Computed values

Q: What does PET-OMAD-S (machine-learned potential) give for TaWMo6 (Pm) (-1% biaxial strain in the (001) plane)?
A: The strain energy is 3.524 meV per atom and the average in-plane stress (σ_xx + σ_yy)/2 (tensile > 0) is -3.591 GPa.